Calculated properties

amorphous Al2O3 between TiN(001) electrodes with 5.2 more O per nm², Al atom (bonded to 4 O at 1.75 to 1.92 Å; 2.8 Å from the defect's centre; 3.3 Å into the amorphous Al2O3 from the electrode's outer plane) at an O vacancy (1.9 Å into the amorphous Al2O3 from the electrode's outer plane) in a stack
functional: PBEsol ΔSCF on r²SCAN geometries
remark: atoms' shifts narrowly missed their lab check; one small model of the interface; the stack has a lower, rebuilt form; the oxide's binding energies are probably too high
aluminum 2p photoelectron binding energy E_b below the Fermi level, calibrated to one experimental reference line: 74.83 eV